DFT results

compound, space group, system, theory, remark, result, experiment
DyRbO2, "P63/mmc, no. 194", -, HSE06, -, energy of formation -2.77 eV per atom, -
TiTh3N4, "Pmmm, no. 47", dilute-limit O incorporation, r²SCAN, -, heat of solution of O on N's site -5.25 eV; heat of solution of O on N's site at saturation 0.77 eV; change of volume by one atom of O on N's site -1.3 Å³, -
Zr2GeO6, "C2/c, no. 15", (31-2) slab, r²SCAN, -, surface energy 1.24 J/m², -
AlScLu2O6, "P21/c, no. 14", -, HSE06, -, calculated band gap 6.53 eV, -
GaSn2Sb, I-42d, -, "a learned potential, on a structure that the potential relaxed and DFT didn't", -, "volume by a learned potential, on a structure that it relaxed and DFT didn't 31.35 Å³ per atom; formation energy by a learned potential, on a structure that it relaxed and DFT didn't -0.029 eV per atom; energy above rivals by a learned potential, on a structure that it relaxed and DFT didn't 80 meV per atom", -
Ca2NaNTe, "Imma, no. 74", -, HSE06+D3, -, calculated band gap 1.29 eV, -
Al2Cr3N6, P6322, -, HSE06, -, calculated least direct gap 0.34 eV, -
Al5Ga4Sb9, "C2, no. 5", -, r²SCAN+rVV10, -, volume 28.9 Å³ per atom, -
InLa3O6, "P21/c, no. 14", (112) slab, r²SCAN, -, surface energy 0.90 J/m², -
AlHgCa2, "Fm-3m, no. 225", -, r²SCAN, -, calculated band gap 0.00 eV, -
Fe5Th, "P6/mmm, no. 191", (11-21) slab, r²SCAN, -, work function 3.73 eV, -
Ce12CsO24, "P-3m1, no. 164", -, r²SCAN, the magnetic order is undecided, largest atomic moment 0.39 μB; magnetisation 0.02 T; size of the spin polarisation at Fermi level 79 %; lead of parallel spins over the best other order 0.0 meV per magnetic atom, -
rutile germanium(IV) oxide, -, -, r²SCAN+rVV10, -, net moment 0.00 μB per atom, -
CoBO3, "R-3c, no. 167", "(10-14) slab, on: cation", r²SCAN, -, adsorption energy of H2O on a metal or metalloid ion -1.57 eV; adsorption energy of NH3 on a metal or metalloid ion -2.10 eV; adsorption energy of H2O on a metal or metalloid ion less that of NH3 0.52 eV, -
Na3Ge5TaO14, P321, -, HSE06, -, calculated least direct gap 4.70 eV; calculated band gap with spin-orbit coupling 4.49 eV, -
Sc13Ge16, "Cmcm, no. 63", -, r²SCAN, -, energy of formation -0.79 eV per atom, -
2H-lanthanum(II) bromide, -, -, r²SCAN+D4, -, density 4.80 g/cm³; energy above competing phases 10 meV/atom, -
Pd4Sb, "P-1, no. 2", -, r²SCAN, -, net moment 0.00 μB per atom, -
Ta3Lu6C8, "P-31m, no. 162", -, r²SCAN, -, density 11.90 g/cm³; energy above competing phases 38 meV/atom; cohesive energy 7.16 eV/atom; states at Fermi level 0.23 per eV per atom, -
GaHo4SbS9, "Aea2, no. 41", -, HSE06, 4f moments left out, net moment 0.00 μB per atom, -
Cu31YCa16O64, "P1, no. 1", -, r²SCAN+U, -, energy of formation -1.54 eV per atom, -
HfZnN2, "P3m1, no. 156", (11-20) slab, r²SCAN, -, surface energy 1.72 J/m², -
Mg22Y6Li, "Fm-3m, no. 225", -, r²SCAN, -, density 2.51 g/cm³; energy above competing phases 2 meV/atom; cohesive energy 2.29 eV/atom; states at Fermi level 0.58 per eV per atom, -
tetraarsenic trisulfide, "P213, no. 198", -, r²SCAN+rVV10, -, energy of formation -0.11 eV per atom, -
Mg2Sn2AsP3, C2, -, r²SCAN+rVV10, -, bulk modulus 62 GPa, -
VAl2Li2O5, "P2/c, no. 13", -, r²SCAN+U, -, shear modulus 116 GPa; Young's modulus 282 GPa, -
Ta2Hg2O7 pyrochlore, -, -, DD-r²SCANH with spin-orbit coupling, -, calculated band gap 2.26 eV, band gap = 1.8 eV
CdSr3LiAsS3, "R3m, no. 160", (0001) slab, r²SCAN, -, surface energy 0.43 J/m², -
La16TbIr15O48, P-1, -, r²SCANh, -, energy of formation -2.37 eV per atom, -
TiNi15Cu14H16, P1, (001) surface, r²SCAN, "on the TiNi4H5 side of (001), nearest to Ni", barrier to splitting gaseous H2 in r2SCAN 0.11 eV, -
Na3VS3O12, "R-3, no. 148", -, HSE06, -, calculated band gap 3.13 eV, -
SrPdO3, C2/c, -, r²SCAN, -, density 6.35 g/cm³; energy above competing phases 9 meV/atom; cohesive energy 4.49 eV/atom, -